DFT (PBEsol) predicts that a single Zn adatom on the Ru(10-10) surface has a shortest interatomic distance to Ru at the equilibrium adsorption site (lowest in energy) of 2.57 Å, a vertical distance above the outermost atom of the clean surface, at the minimum-energy site of 1.49 Å, a net Bader charge at the lowest-energy adsorption site of 0.22 e and an abs(ms) of the adatom from Hirshfeld partitioning, lowest-energy adsorption site of 0.00 μ_B.